- titanium monosilicide (Pnma), Pd hopping between interstitial positions, lattice constants b < c < a: r²SCAN Bader charge on Pd at the saddle point -1.34 e, local magnetic moment on Pd in the transition state 0 μB, defect relaxation volume in the saddle-point configuration 24.9 Å^3, closest Pd-Ti contact in the saddle-point configuration 2.20 angstrom, closest Pd-Si contact in the saddle-point configuration 2.24 angstrom
- adsorbate-free Pd(111), surface Pd atom (bonded to 9 Pd, and to N of the adsorbate; 0.2 Å above the adsorbate-free surface's top heavy atom; one of 2 alike) beside intact adsorbed Hf(NMe2)4, θ = 0.95 nm⁻²: r2SCAN on r2SCAN+rVV10 geometries initial-state Bader charge of Pd (no core hole) 0.14 e, Bader charge on core-ionised Pd, counting the hole's positive charge 0.26 e
- molybdenum phosphide (P-6m2), interstitial Pd (Pd_i): r²SCAN net Bader charge of palladium -0.83 e, μ(Pd) 0 μB, V_rel 20.9 Å^3, d_min(Pd-P) 2.14 angstrom, d_min(Pd-Mo) 2.61 angstrom
- Os-Al compound OsAl (Pm-3m), Pd substituting for Al (PdAl): r²SCAN net Bader charge of palladium -0.19 e, μ(Pd) 0 μB, V_rel 2.4 Å^3, d_min(Pd-Os) 2.61 angstrom, d_min(Pd-Al) 2.99 angstrom
- ZrSi2 (Cmcm), Pd migration by the interstitial mechanism, axes c < a < b: r²SCAN Bader charge on Pd at the saddle point -1.23 e, local magnetic moment on Pd in the transition state 0 μB, defect relaxation volume in the saddle-point configuration 18.4 Å^3, closest Pd-Si contact in the saddle-point configuration 2.29 angstrom, closest Pd-Zr contact in the saddle-point configuration 2.80 angstrom